Computed values

## Rb2NbSBr5 in I4mm
r2SCAN+rVV10 results
distance to the next valence band: 0.00 eV

## NaRaY(BO3)2 in R-3
DFT-r2SCAN results
distance to the next valence band: 0.17 eV

## sodium disulfate in P-1
DFT-r2SCAN results
distance to the next valence band: 0.03 eV

## CH3OSCl in P21/c
r2SCAN+rVV10 results
distance to the next valence band: 0.07 eV

## Cs2RbBr3 in P-3m1
r2SCAN+rVV10 results
distance to the next valence band: 0.00 eV

## cadmium indium selenide in I-42m
r2SCAN+rVV10 results
distance to the next valence band: 0.00 eV

## SrCuSbS3 in Pbam
DFT-r2SCAN results
distance to the next valence band: 0.00 eV

## TmYAg2Te4 in Cmm2
r2SCAN+rVV10 results
distance to the next valence band: 0.17 eV

## Cs3GeS3 in C2/m
r2SCAN+rVV10 results
distance to the next valence band: 0.40 eV

## KNa2Tl3Br6 in C2/m
r2SCAN+rVV10 results
distance to the next valence band: 0.25 eV

## C7H5BrO3 in P-1
r2SCAN+rVV10 results
distance to the next valence band: 0.09 eV

## ZnAu2O4 in I41/a
DFT-r2SCAN results
distance to the next valence band: 0.00 eV

## Cs3SiF7 in P4/mbm
DFT-r2SCAN results
distance to the next valence band: 0.00 eV

## Cs4Sb2O5 in Cm
r2SCAN+rVV10 results
distance to the next valence band: 0.45 eV

## Na4Pm3SmS8 in R-3m
DFT-r2SCAN results
distance to the next valence band: 0.00 eV

## RbBaYCl6 in P-31c
r2SCAN+rVV10 results
distance to the next valence band: 0.00 eV

## KNa2ScCl6 in R3
r2SCAN+rVV10 results
distance to the next valence band: 0.00 eV

## BaCaF4 in P4/mmm
DFT-r2SCAN results
distance to the next valence band: 0.04 eV

## Rb3CdH5 in I4/mcm
DFT-r2SCAN results
distance to the next valence band: 0.64 eV

## C2H8ONI in P-1
r2SCAN+rVV10 results
distance to the next valence band: 0.04 eV

## Ba2AcSbO6 in C2/m
DFT-r2SCAN results
distance to the next valence band: 0.02 eV

## C13H17BrCl2N2OPtS in P-1
r2SCAN+rVV10 results
distance to the next valence band: 0.07 eV

## inverse perovskite Ca3SnO
DFT-r2SCAN results
distance to the next valence band: 0.00 eV

## KLiZrS3 in P21/m
DFT-r2SCAN results
distance to the next valence band: 0.00 eV

## Ca7Mg2N6 in C2/m
DFT-r2SCAN results
distance to the next valence band: 0.03 eV

## LuFeH5 in Cmcm
DFT-r2SCAN results
distance to the next valence band: 0.03 eV

## Ba3O2S in P-3m1
DFT-r2SCAN results
distance to the next valence band: 0.00 eV

## Ba3Ir(CN)3 in P63/m
DFT-r2SCAN results
distance to the next valence band: 0.00 eV

## C20H10N4O4 in Cmce
r2SCAN+rVV10 results
distance to the next valence band: 0.00 eV

## K2MnH9 in P-62m
DFT-r2SCAN results
distance to the next valence band: 0.00 eV

## NaSr2AcO4 in P2/m
DFT-r2SCAN results
distance to the next valence band: 0.21 eV

## rubidium telluride in P63/mmc
r2SCAN+rVV10 results
distance to the next valence band: 0.46 eV